Calculated properties

We ran PET-OMAD-S (machine-learned potential) on CdMgTe2(11-20) (No. 160) (9.3 Å film) and found that its γ_surf is 0.29 J m⁻².
We ran WC on a film, in (110) orientation, of AlNi (about 10 Å thick, with In for the outermost Al) and found that its calculated band gap is 0.00 eV.
We ran GGA-PBE on a neutral Ga vacancy in MgZnGa4O8 (F-43m) (28-atom cell) and found that its net spin magnetisation per cell is 3 Bohr magnetons and its largest single-site spin moment (m_max) is 0.391 Bohr magnetons.
We ran GGA-PBEsol on Ge(111) (10.0 Å film, hydrogen-capped) and found that its ionisation energy is 4.51 eV.
We ran GGA-PBE on Ga incorporated on the Al sublattice (next to 9 Al and 2 Ru) in Al12CuRu (No. 38) (1 in 48) (remark: doubtful: it includes the strain energy of another functional's geometry) and found that its substitution energy is 0.25 eV.
We ran GGA-PBE on N3Ti2Zr(10-10) (No. 164) (5.3 Å film) (remark: doubtful: it includes the strain energy of another functional's geometry) and found that its γ_surf is 2.68 J m⁻².
When C2Li4NP3 (No. 38) is calculated with PET-OMat-S (machine-learned potential), the shear modulus (VRH average) is 6.51 GPa, the Young's modulus E in the Hill approximation is 17.88 GPa, the highest Gamma-point phonon wavenumber of the calculated cell is 1828 1/cm, the mixing energy relative to Li2CN2 and Li2CP2 in the I4/mmm structure is 25.25 meV atom⁻¹, the Poisson's ratio from the Hill-averaged bulk and shear moduli is 0.372 and the aggregate compressional wave velocity VP is 5.022 km/s.
When Sb substituting for Ge in Ge3Si3N8 (P-6) (16.7% Sb) is calculated with PBEsol+D3(BJ) (remark: doubtful), the net spin magnetisation per cell is 0.327 Bohr magnetons and the largest single-site spin moment (m_max) is 0.057 Bohr magnetons.
We ran GGA-PBEsol on the (010) surface of SrCa3O4 (C2/m) (6.9 Å film) and found that its electron affinity is 1.37 eV.
We ran GGA-PBE on CoMoSi (No. 216) and found that its DOS within ~0.2 eV of EF is 1.261 states/eV per atom, its ⟨vF⟩ is 1.820 10⁵ m/s, its spin polarization P close to the Fermi level is 53.21 %, its largest single-site spin moment (m_max) is 0.347 Bohr magnetons, its shear modulus (VRH average) is 82.03 GPa and its Young's modulus E in the Hill approximation is 217.2 GPa.
When Ga incorporated on the Ni sublattice in ilmenite-type NiO3Ti (1 in 8) is calculated with HSE, the calculated largest Eg near the Fermi energy is 3.615 eV, the calculated HOMO-LUMO gap is 0.216 eV, the net spin magnetisation per cell is 13 Bohr magnetons and the largest single-site spin moment (m_max) is 1.702 Bohr magnetons.
We ran r²SCAN on As incorporated on the Si sublattice (next to 4 Pt, 3 Si and 3 Zr) in PtSi2Zr (No. 31) (25% As) and found that its DOS within ~0.4 eV of EF is 0.460 states/eV per atom.
We ran HSE06@PBE on SrCH2O3Cl (C2/m) and found that its calculated band gap is 5.34 eV.
We ran DFT-LDA on Sb4SeS3Te2 (Pm) and found that its calculated band gap is 0.27 eV.
We ran GGA-PBEsol on Hf6NbVN8 (P2/m) and found that its net magnetic moment μ is 0.02 μ_B/atom.
When Si2TiZr (No. 26) is calculated with PET-OMat-S (machine-learned potential), the bulk modulus B0 is 140 GPa.